{"compound": "Ni2Cu7", "space_group": "P-31m", "system": "neutral Cu vacancy (next to 10 Cu and 2 Ni), 27-atom cell, Ni-rich", "method": "SevenNet-l3i5 (machine-learned potential)", "E_f [eV]": 0.98}
{"compound": "KHO", "space_group": "P21/c", "system": "neutral O vacancy, 24-atom cell, from the pure elements", "method": "PBEsol", "E_f [eV]": 3.94}
{"compound": "monoclinic ZrW2MoS8", "space_group": "Cm", "system": "neutral V_S (site 4 of 4), 24-atom supercell, referenced to the pure elements", "method": "r2SCAN+SOC", "remark": "doubtful: it includes the strain energy of another functional's geometry", "E_f [eV]": 2.15}
{"compound": "tetragonal ThP2S6", "space_group": "P4_2/m", "system": "neutral V_S (2-fold site), 36-atom supercell, referenced to the pure elements", "method": "SOGGA", "remark": "doubtful: it includes the strain energy of another functional's geometry", "E_f [eV]": 1.29}
{"compound": "trigonal ordered Cd0.875Hg0.125Se0.875Te0.125", "space_group": "P3m1", "system": "neutral V_Se (site 5 of 7), 48-atom supercell, referenced to the pure elements", "method": "r²SCAN", "E_f [eV]": 3.23}
{"compound": "trigonal In3Al3PSb5", "space_group": "P3m1", "system": "neutral In_Sb (site 2 of 5), 36-atom supercell, referenced to the pure elements", "method": "LDA", "remark": "doubtful: it includes the strain energy of another functional's geometry", "E_f [eV]": 1.75}
{"compound": "tetragonal Hf4CuZn3", "space_group": "P4/mmm", "system": "neutral Cu_Hf (14-fold site), 32-atom supercell, referenced to the pure elements", "method": "MACE-MPA-0 (machine-learned potential)", "E_f [eV]": 0.35}
{"compound": "hexagonal ordered LaNiGe0.5Si0.5", "space_group": "P-6m2", "system": "neutral V_Si, 24-atom supercell, referenced to the pure elements", "method": "HSE06", "remark": "doubtful: it includes the strain energy of another functional's geometry", "E_f [eV]": 2.43}
{"compound": "Pd6Sn2Te", "space_group": "P-62m", "system": "neutral Pd vacancy (12-fold site), 27-atom cell, from the pure elements", "method": "PET-OMat-S (machine-learned potential)", "E_f [eV]": 0.66}
{"compound": "SrYCuS3", "space_group": "Cmcm", "system": "neutral Cu vacancy, 36-atom cell, from the pure elements", "method": "PBEsol", "E_f [eV]": 1.24}
{"compound": "tetragonal Cs2SrMgBi2", "space_group": "P-4m2", "system": "neutral Cs_Sr, 24-atom supercell, referenced to the pure elements", "method": "r²SCAN", "E_f [eV]": 2.91}
{"compound": "Sr3FeN3", "space_group": "P63/m", "system": "neutral Li interstitial, 28-atom cell, from the pure elements", "method": "PBEsol", "E_f [eV]": 1.41}
{"compound": "trigonal Hf2ZrS4Se2", "space_group": "P3m1", "system": "neutral S_i, 36-atom supercell, referenced to the pure elements", "method": "SCAN+rVV10", "remark": "doubtful: it includes the strain energy of another functional's geometry", "E_f [eV]": 1.16}
{"compound": "orthorhombic HfCoSi", "space_group": "Pnma", "system": "neutral Co_Si, 24-atom supercell, referenced to the pure elements", "method": "HSE06", "remark": "doubtful: it includes the strain energy of another functional's geometry", "E_f [eV]": 3.18}
{"compound": "orthorhombic ordered ZrW0.5Mo0.5S4", "space_group": "Pmm2", "system": "neutral V_S (next to 1 W and 2 Zr), 24-atom supercell, referenced to the pure elements", "method": "LDA", "remark": "doubtful: it includes the strain energy of another functional's geometry", "E_f [eV]": 2.68}
{"compound": "Tl3CoCl5", "space_group": "I4/mcm", "system": "neutral Tl vacancy (10-fold site), 36-atom cell, from the pure elements", "method": "PET-OMat-S (machine-learned potential)", "E_f [eV]": 1.57}